Simulation summary

Sc6GeTe3Se2 in C2/m / DFT (r2SCAN) / electric field gradient Vzz at Ge: 0.58 ×10²¹ V/m² / quadrupole asymmetry parameter for germanium: 0.05 / absolute value of the nuclear quadrupole coupling constant of germanium: 2.74 MHz / highest Ge NQR frequency: 0.457 MHz / electric field gradient Vzz at Se: -1.48 ×10²¹ V/m² / quadrupole asymmetry parameter for selenium: 0.09
FeGeMn₂N in P4/mmm, No. 123 / DFT (r2SCAN) / electric field gradient Vzz at Mn: -7.27 ×10²¹ V/m² / quadrupole asymmetry parameter for manganese: 0.45 / absolute value of the nuclear quadrupole coupling constant of manganese: 58.0 MHz / highest Mn NQR frequency: 16.8 MHz / electric field gradient Vzz at Fe: 5.86 ×10²¹ V/m² / quadrupole asymmetry parameter for iron: 0.50
Ag₉Ga₂Sr₃ in Immm, No. 71 / DFT (r2SCAN) / interband contribution to ε2 at 3 eV: 4.1 / interband contribution to ε2 at 5 eV: 4.0
SrPdCu in Imma / DFT (r2SCAN) / B0: 75 GPa
Zr3InC2 in P63/mmc / DFT (r2SCAN) / intensity reflection coefficient at 450 nm: 44 % / intensity reflection coefficient at 550 nm: 49 % / intensity reflection coefficient at 633 nm: 49 % / intensity reflection coefficient at 650 nm: 48 %
AgCsPuS₃ in Cmcm, No. 63 / r2SCAN+rVV10 / minimum Ag–S interatomic distance: 2.47 Å / minimum Pu–S interatomic distance: 2.73 Å / minimum Cs–S interatomic distance: 3.48 Å
Cr₅Rh₆Sn in Immm, No. 71 / DFT (r2SCAN) / E_f: -0.21 eV/atom
CuGa₃Ir in C2/m, No. 12 / DFT (r2SCAN) / electric field gradient Vzz at Cu: -2.08 ×10²¹ V/m² / quadrupole asymmetry parameter for copper: 0.58 / absolute value of the nuclear quadrupole coupling constant of copper: 11.1 MHz / highest Cu NQR frequency: 5.84 MHz
Rh3Au2In8 in Cmmm / DFT (r2SCAN) / unscreened free-electron (Drude) plasma energy: 4.87 eV / minimum unscreened plasma energy over polarizations: 4.77 eV / position of the lowest plasmon resonance: 11.82 eV / −ε1/ε2 at 633 nm: 0.34 / opaque-surface solar absorptance α_sol: 37 % / visible light transmittance of a 10 nm film: 31 %
AgBi₂Pd₈ in C2/m, No. 12 / DFT (r2SCAN) / E_f: -0.16 eV/atom
MnFeGe in Pmmn / DFT (r2SCAN) / calculated E_gap: 0.00 eV
MoNb₄Ta₂ in P1̄, No. 2 / DFT (r2SCAN) / B0: 193 GPa
Au₃Na₂Si₂ in C2/m, No. 12 / DFT (r2SCAN) / real part of the relative permittivity at 633 nm: 0.15 / dielectric loss factor ε″ at 633 nm wavelength: 15
ScAlIrO6 in P-31c / DFT (r2SCAN) / absolute value of the spin moment μS at the Ir site (SOC included): 0.98 μ_B / absolute value of the spin moment μS at the O site (SOC included): 0.15 μ_B
LaPdPt in Cmcm, No. 63 / DFT (r2SCAN) / electric field gradient Vzz at La: -9.53 ×10²¹ V/m² / quadrupole asymmetry parameter for lanthanum: 0.36 / absolute value of the nuclear quadrupole coupling constant of lanthanum: 47.5 MHz / highest La NQR frequency: 10.0 MHz / electric field gradient Vzz at Pd: -15.6 ×10²¹ V/m² / quadrupole asymmetry parameter for palladium: 0.80
BaGe₂Mn₃ in P6₃/mmc, No. 194 / DFT (r2SCAN) / intensity reflection coefficient at 450 nm: 36 % / intensity reflection coefficient at 550 nm: 40 % / intensity reflection coefficient at 633 nm: 37 % / intensity reflection coefficient at 650 nm: 38 %
AlFe₄Sc in F4̄3m, No. 216 / r2SCAN+SOC / spin magnetization μ₀M: 1.21 T
BaGe₂Pd₄Sr in P6̄m2, No. 187 / DFT (r2SCAN) / Ge 4p orbital occupancy per atom: 3.2 / germanium 4p band centre (filled states only, Fermi level at zero): -3.05 eV
Pd in I4/mmm, No. 139 / DFT (r2SCAN) / product of resistivity and electron mean free path along the least favourable axis: 4.56 ×10⁻¹⁶ Ω m²
AuGe₄Na₃ in Pmmn, No. 59 / DFT (r2SCAN) / Bader partial charge averaged over Na sites: 0.83 e / Bader partial charge averaged over Au sites: -0.92 e / Bader partial charge averaged over Ge sites: -0.39 e
Pu2Br5 in P21/m / r2SCAN+rVV10 / cell volume per atom: 31.2 A^3/atom
Au₂MgNi in I4̄m2, No. 119 / DFT (r2SCAN) / minimum Mg–Au interatomic distance: 2.76 Å / minimum Ni–Au interatomic distance: 2.76 Å
Ca2YNbO6 in C2/m / DFT (r2SCAN) / single-crystal elastic constant C46: -1.9 GPa
AgRb₃S₂ in R3̄c, No. 167 / r2SCAN+rVV10 / mn* parallel to the (001) plane: 0.58 mₑ / electron effective mass along c: 0.30 mₑ